First-principles data

Calculations on the reaction Si-H + HCl → Si-Cl + H2 of one molecule with one Si-H bond in silicon-rich a-SiN:H ([H] = 13 at.%, cell composition Si₅₂N₅₆H₁₆) (at one 1.48 Å bond picked as typical, with the attacked Si bonded to 1 H and 3 N, and the leaving H to 1 Si, in the product) with r²SCAN+rVV10 (remark: the glass is a bond-switching model) yield a distance from the attacked Si to the molecule's Cl of 2.07 Å.